Simulation summary

BaSrZrO4 (Cmcm) was studied in r2SCAN, where its avg. NN distance (Ba) equals 2.537 angstrom.